With r2SCAN+SOC, we obtain for holes in SeS [C2] a (PF/τ)_max (300 K) of 8.3 ×10¹⁰ W/(m K² s), a (PF/τ)_max (600 K) of 23 ×10¹⁰ W/(m K² s) and a (PF/τ)_max (900 K) of 39 ×10¹⁰ W/(m K² s).